First-principles data

Task: estimate the LAK on r2SCAN geometries result for an O atom (bonded to 1 In and 3 Zn; 3.89 Å from the defect) at an O vacancy (charge 0; the missing O was bonded to 1 In and 3 Zn; nearest metals Zn at 1.4 Å, Zn at 1.8 Å, In at 2.0 Å, Zn at 2.5 Å and Zn at 3.1 Å) in amorphous In-Zn-O with In:Zn = 1:3 (remark: such values missed their lab check; a learned potential made the glass; the structure isn't a minimum in HSE06).
Answer: ¹⁷O quadrupole coupling C_Q (eQV_zz/h) 2.56 MHz

Task: estimate the r2SCAN with semicore states result for an O atom (bonded to 2 In, 1 Ga and 1 Zn at 1.98 to 2.44 Å) in amorphous InGaZnO4 (cooled at 3 K/ps) (defect-free, quenched sample 4) (remark: such values missed their lab check; a learned potential made the glass).
Answer: ¹⁷O quadrupole coupling C_Q (eQV_zz/h) 2.56 MHz

Task: estimate the r2SCAN with semicore states result for an O atom (bonded to 2 Ga and 1 Zn at 1.86 to 1.90 Å) in amorphous In-Ga-Zn oxide (In:Ga:Zn = 1:3:2) (defect-free, quenched sample 3) (remark: such values missed their lab check; a learned potential made the glass).
Answer: ¹⁷O quadrupole coupling C_Q (eQV_zz/h) 6.17 MHz

Q: What does r²SCAN give for an O atom (of a hydroxyl; neighbours Zn at 2.05 Å (which has 4 O), In at 2.39 Å (4 O), In at 2.64 Å (6 O); H at 0.977 Å; 0.98 Å from the defect) at interstitial H (charge -1; as a hydroxyl; nearest metals Zn at 2.3 Å, Zn at 2.5 Å, In at 2.6 Å, In at 2.6 Å and In at 2.9 Å) in non-crystalline In–Ga–Zn oxide with [In]:[Ga]:[Zn] = 3:1:2 (remark: such values missed their lab check; a learned potential made the glass; it may ionize in a larger cell; metals trap two of the electrons, and in HSE06 such forms are almost never as stable as charge +1)?
A: The ¹⁷O quadrupole coupling C_Q (eQV_zz/h) is -5.57 MHz and the EFG tensor asymmetry is 0.73.